Computed values

At the PBE0-D3(BJ) level, gaseous [Sn(OEt)2]2 shows a dipole moment μ of 0.20 D, an energy of the highest-lying occupied molecular orbital of -6.64 eV, a theoretical ε_LUMO − ε_HOMO of 5.24 eV, a ZPVE of 736.1 kJ/mol, a standard molar entropy at 298 K of 655 J/(mol K) and a strongest IR band position (harmonic) of 1091 cm-1.
At the scalar-relativistic r2SCAN level, a single gas-phase pair of neutral In and Hg atoms (lowest electronic state found, positive if the Hg end is positive) shows a dipole moment at a separation of 0.4 Å of 1.00 D, a dipole moment at a separation of 0.45 Å of -0.53 D, a dipole moment at a separation of 0.5 Å of -0.76 D, a dipole moment at a separation of 0.6 Å of 0.01 D, a dipole moment at a separation of 0.7 Å of -0.57 D and a dipole moment at a separation of 0.8 Å of -0.84 D.
At the ωB97X-D3(BJ) level, gaseous CoCl shows a total dipole moment of 5.57 D.
At the ωB97X-D3(BJ) level, gaseous NiH(SiHCl2)(PF3)3 shows a total dipole moment of 1.46 D.
At the scalar-relativistic r2SCAN level, an isolated pair of neutral Co and Cs atoms (lowest electronic state found, positive if the Cs end is positive) shows a dipole moment at a separation of 0.3 Å of -1.10 D, a dipole moment at a separation of 0.35 Å of 0.77 D, a dipole moment at a separation of 0.4 Å of -0.57 D, a dipole moment at a separation of 0.45 Å of -0.09 D, a dipole moment at a separation of 0.5 Å of -0.42 D and a dipole moment at a separation of 0.6 Å of -0.25 D.
At the PBE0-D3(BJ) level, gaseous GeMe3(NHiPr) shows a dipole moment μ of 0.67 D, an energy of the highest-lying occupied molecular orbital of -6.19 eV, a theoretical ε_LUMO − ε_HOMO of 5.90 eV, a ZPVE of 578.2 kJ/mol, a standard molar entropy at 298 K of 478 J/(mol K) and a strongest IR band position (harmonic) of 835 cm-1.
At the ωB97X-D3(BJ) level, gaseous RuH(Si(OSiH3)3)(C2H5)Cp(CO) shows a total dipole moment of 3.62 D.
According to PBE0-D3(BJ), gaseous Zr(NMe2)3(OPh) has a dipole moment μ of 1.96 D, an energy of the highest-lying occupied molecular orbital of -6.01 eV, a theoretical ε_LUMO − ε_HOMO of 5.67 eV, a ZPVE of 887.5 kJ/mol, a standard molar entropy at 298 K of 670 J/(mol K) and a strongest IR band position (harmonic) of 2969 cm-1.
According to ωB97X-D3(BJ), gaseous RuH(OSiH2OSiH2OH)(C2H5)Cp(CO) (remark: a species has a lower, rearranged form) has a total dipole moment of 6.27 D.
At the PBE0-D3(BJ) level, gaseous La(iPrCp)3 shows a dipole moment μ of 1.25 D, an energy of the highest-lying occupied molecular orbital of -5.75 eV, a theoretical ε_LUMO − ε_HOMO of 4.95 eV, a ZPVE of 1322.6 kJ/mol, a standard molar entropy at 298 K of 730 J/(mol K) and a strongest IR band position (harmonic) of 779 cm-1.
At the PBE0-D3(BJ) level, gaseous InCl2(SMe) shows a dipole moment μ of 2.68 D, an energy of the highest-lying occupied molecular orbital of -7.65 eV, a theoretical ε_LUMO − ε_HOMO of 5.31 eV, a ZPVE of 108.0 kJ/mol, a standard molar entropy at 298 K of 397 J/(mol K) and a strongest IR band position (harmonic) of 376 cm-1.
At the PBE0-D3(BJ) level, gaseous Zn(tfac)2 (tfac: trifluoroacetylacetonato) shows a dipole moment μ of 4.16 D, an energy of the highest-lying occupied molecular orbital of -7.52 eV, a theoretical ε_LUMO − ε_HOMO of 5.27 eV, a ZPVE of 473.4 kJ/mol, a standard molar entropy at 298 K of 651 J/(mol K) and a strongest IR band position (harmonic) of 1674 cm-1.
According to PBE0-D3(BJ), gaseous Ti(CH3)2Cp2 has a total dipole moment of 1.71 D, a highest occupied molecular orbital (HOMO) level of -6.64 eV, a theoretical HOMO–LUMO separation of 5.26 eV, a zero-point vibrational energy of 635.1 kJ/mol and a standard molar entropy at 298 K of 463 J/(mol K).
At the scalar-relativistic r2SCAN level, a single gas-phase pair of neutral Rb and Te atoms (lowest electronic state found, positive if the Te end is positive) shows a dipole moment at a separation of 1.3 Å of -0.71 D, a dipole moment at a separation of 1.4 Å of -0.90 D, a dipole moment at a separation of 1.5 Å of -0.95 D, a dipole moment at a separation of 1.6 Å of -0.84 D, a dipole moment at a separation of 1.8 Å of -1.78 D and a dipole moment at a separation of 2 Å of -4.77 D.
According to ωB97X-D3(BJ), gaseous AlH(C2H5)2 has a total dipole moment of 0.71 D.
According to PBE0-D3(BJ), gaseous Fe(PF3)3 has a dipole moment μ of 3.15 D, an energy of the highest-lying occupied molecular orbital of -7.00 eV, a theoretical ε_LUMO − ε_HOMO of 3.87 eV, a ZPVE of 83.1 kJ/mol, a standard molar entropy at 298 K of 531 J/(mol K) and a strongest IR band position (harmonic) of 871 cm-1.
At the PBE0-D3(BJ) level, gaseous YCp2(NCO) shows a dipole moment μ of 4.67 D, an energy of the highest-lying occupied molecular orbital of -6.73 eV, a theoretical ε_LUMO − ε_HOMO of 5.07 eV, a ZPVE of 473.9 kJ/mol, a standard molar entropy at 298 K of 502 J/(mol K) and a strongest IR band position (harmonic) of 2316 cm-1.
At the PBE0-D3(BJ) level, gaseous Ga(dmp)3 (dmp: 3-dimethylaminopropyl) shows a dipole moment μ of 0.38 D, an energy of the highest-lying occupied molecular orbital of -5.92 eV, a theoretical ε_LUMO − ε_HOMO of 5.69 eV, a ZPVE of 1323.3 kJ/mol, a standard molar entropy at 298 K of 684 J/(mol K) and a strongest IR band position (harmonic) of 2972 cm-1.
According to scalar-relativistic r2SCAN, an isolated pair of neutral Cl and Se atoms (lowest electronic state found, positive if the Se end is positive) has a dipole moment at a separation of 1.1 Å of -1.37 D, a dipole moment at a separation of 1.2 Å of -1.43 D, a dipole moment at a separation of 1.3 Å of -1.41 D, a dipole moment at a separation of 1.4 Å of -1.32 D, a dipole moment at a separation of 1.5 Å of -1.18 D and a dipole moment at a separation of 1.6 Å of -0.97 D.
At the scalar-relativistic r2SCAN level, an isolated pair of neutral Cl and Zr atoms (lowest electronic state found, positive if the Zr end is positive) shows a dipole moment at a separation of 0.6 Å of -1.14 D, a dipole moment at a separation of 0.7 Å of 1.84 D, a dipole moment at a separation of 0.8 Å of 1.66 D, a dipole moment at a separation of 0.9 Å of 0.04 D, a dipole moment at a separation of 1 Å of 1.34 D and a dipole moment at a separation of 1.1 Å of 0.71 D.
According to ωB97X-D3(BJ), gaseous Hf(OSi(NH2)3)CpCl2 has a total dipole moment of 4.23 D.
At the scalar-relativistic r2SCAN level, a single gas-phase pair of neutral Li and Ca atoms (lowest electronic state found, positive if the Ca end is positive) shows a dipole moment at a separation of 1.3 Å of 4.18 D, a dipole moment at a separation of 1.4 Å of 3.93 D, a dipole moment at a separation of 1.5 Å of 3.66 D, a dipole moment at a separation of 1.6 Å of 3.46 D, a dipole moment at a separation of 1.8 Å of 0.40 D and a dipole moment at a separation of 2 Å of 0.04 D.
According to PBE0-D3(BJ), gaseous NiCl2(C2H4) has a dipole moment μ of 3.80 D, an energy of the highest-lying occupied molecular orbital of -8.07 eV, a theoretical ε_LUMO − ε_HOMO of 4.28 eV, a ZPVE of 146.5 kJ/mol, a standard molar entropy at 298 K of 379 J/(mol K) and a strongest IR band position (harmonic) of 472 cm-1.
At the scalar-relativistic r2SCAN level, an isolated pair of neutral Al and Re atoms (lowest electronic state found, positive if the Re end is positive) shows a dipole moment at a separation of 0.6 Å of 3.91 D, a dipole moment at a separation of 0.7 Å of 3.01 D, a dipole moment at a separation of 0.8 Å of 1.83 D, a dipole moment at a separation of 0.9 Å of 0.77 D, a dipole moment at a separation of 1 Å of 0.34 D and a dipole moment at a separation of 1.1 Å of 0.34 D.
According to PBE0-D3(BJ), gaseous Ta(CH2Ph)Cl4 has a dipole moment μ of 2.98 D, an energy of the highest-lying occupied molecular orbital of -7.18 eV, a theoretical ε_LUMO − ε_HOMO of 4.03 eV, a ZPVE of 326.2 kJ/mol, a standard molar entropy at 298 K of 498 J/(mol K) and a strongest IR band position (harmonic) of 353 cm-1.
At the ωB97M-V without VV10//ωB97X-D3(BJ) level, gaseous MoO (name: molybdenum monoxide) shows a permanent dipole moment of 3.40 D.
At the ωB97X-D3(BJ) level, gaseous MoH(SiHCl2)Cp2 shows a total dipole moment of 5.96 D.
At the PBE0-D3(BJ) level, gaseous RuHBr2 shows a dipole moment μ of 0.44 D, an energy of the highest-lying occupied molecular orbital of -7.83 eV, a theoretical ε_LUMO − ε_HOMO of 3.84 eV, a ZPVE of 20.1 kJ/mol, a standard molar entropy at 298 K of 339 J/(mol K) and a strongest IR band position (harmonic) of 328 cm-1.
At the scalar-relativistic r2SCAN level, a single gas-phase pair of neutral S and Mo atoms (lowest electronic state found, positive if the Mo end is positive) shows a dipole moment at a separation of 1.8 Å of 2.28 D and a dipole moment at a separation of 2 Å of 3.33 D.
According to PBE0-D3(BJ), gaseous Ge(dmamp)2 (dmamp: 1-dimethylamino-2-methyl-2-propoxo) has a dipole moment μ of 0.88 D, an energy of the highest-lying occupied molecular orbital of -5.43 eV, a theoretical ε_LUMO − ε_HOMO of 5.22 eV, a ZPVE of 1052.4 kJ/mol, a standard molar entropy at 298 K of 616 J/(mol K) and a strongest IR band position (harmonic) of 3000 cm-1.
At the PBE0-D3(BJ) level, gaseous PMe2(nPr) shows a dipole moment μ of 1.26 D, an energy of the highest-lying occupied molecular orbital of -6.29 eV, a theoretical ε_LUMO − ε_HOMO of 6.13 eV, a ZPVE of 445.8 kJ/mol, a standard molar entropy at 298 K of 389 J/(mol K) and a strongest IR band position (harmonic) of 3118 cm-1.
At the ωB97M-V without VV10//ωB97X-D3(BJ) level, gaseous SnMe(NMe2)2 (name: bis(dimethylamido)(methyl)tin) shows a permanent dipole moment of 0.41 D.